According to DFT-PBEsol, AgTbTe₂ [P4̄2₁m] (at 1 GPa) has a lattice parameter along the a axis of 6.920 Å, a length of lattice vector c of 9.308 Å, a theoretical density of 7.779 g cm⁻³, an average nearest-neighbor distance of 2.879 Å, a minimum distance from Ag to its nearest neighbors of 2.853 Å and a largest Ag–ligand distance in the first coordination shell of 2.853 Å.